IrLi4O4 in No. 87 by r2SCAN, with HSE06's ε∞ => static dielectric constant κ 8
Au5BO4 in P21/c by r2SCAN => net magnetic moment μ 0.0 μB/atom
monoclinic tungsten dioxide by r2SCAN+U => max. atomic moment 0.62 Bohr magnetons, magnetization 0.00 T, E(lowest non-FM order) − E(FM) -183 meV per magnetic atom
In4Fe3MnO12 in No. 51 by r2SCAN+U+rVV10 => stabilisation energy of spiral magnetic order with respect to the lowest-energy collinear order 5.4 meV per magnetic atom, spin rotation per unit length along the spiral propagation direction 224 ° per nm, pitch length of the magnetic spiral 16 Å, deviation from collinearity of the nearest mutually rotated spins in the spin spiral 75 degrees
Ba2Cs2Te3 in No. 139 by DD-RSH-CAM with spin-orbit coupling => calculated band gap 2.5 eV
RuCaBa2Sb3 in No. 1 by r2SCAN => density 5.61 g/cm^3, energy relative to competing phases 79 meV atom⁻¹, cohesive energy Ec 3.82 eV per atom, D(EF) 0.22 per eV per atom
Ir3FeU2 in No. 194 by r2SCAN => shear modulus G 76 GPa, modulus of elasticity 202 GPa
Ba2NiPdO5 in P-1 by r2SCAN => volume 16 Å3/atom